First-principles data

Q: What does LDA give for the (11-20) surface of Au2AlSn (P-6m2) (8.2 Å film)?
A: The vacuum work function is 4.61 eV.

Task: estimate the PBEsol result for substitutional B on the N site (BN) in ZrMoN2 (P-6m2) (1 in 18).
Answer: density of states within about 0.4 eV of the Fermi energy 0.520 states/eV per atom

Q: What does HSE06@PBE give for a thin (110)-oriented layer of CdTe (about 9 Å thick)?
A: The E_vac − E_CBM is 3.71 eV.

Q: What does optB88-vdW give for anatase-type ZrO2(001) surface (8.0 Å film)?
A: The E_vac − E_CBM is 2.81 eV.
In experiments on ZrO2 (phase not stated), the electron affinity is 2.4 eV.

Q: What does LDA give for a two-dimensional (2D) nanosheet of Sn3S5Se (Cm) (2 layers) (remark: doubtful)?
A: The ionization potential (IP) is 6.27 eV.

Q: What does r²SCAN give for Pt2GeSi(010) surface (P2_1/m) (7.3 Å film)?
A: The surface energy γ is 1.38 J/m^2.

Q: What does PBE+D3 give for substitutional S on the N site (SN) in Ga2NP (P-4m2) (1 in 8) (remark: doubtful: it includes the strain energy of another functional's geometry)?
A: The substitutional energy is -1.03 eV.

Task: estimate the BLYP result for Fe3Si(110) surface (Fm-3m) (7.8 Å film).
Answer: vacuum work function 4.19 eV

Task: estimate the PBEsol result for MgSiO3 (C2/m).
Answer: total (electronic + ionic) dielectric constant 12.5
In the lab, MgSiO3 (phase not stated) shows a static permittivity of 6 (ceramic, at 1 MHz).

Task: estimate the PBEsol result for Cu3Mg3P4 (P-43m).
Answer: density of states within about 0.4 eV of the Fermi energy 0.458 states/eV per atom

Q: What does PBE give for Zn2SSe(11-20) surface (R3m) (7.8 Å film)?
A: The E_vac − E_CBM is 3.59 eV.

Q: What does PBE+D3 give for chalcopyrite CuInSe2(110) surface (8.2 Å film) (remark: doubtful: it includes the strain energy of another functional's geometry)?
A: The surface energy γ is 0.58 J/m^2.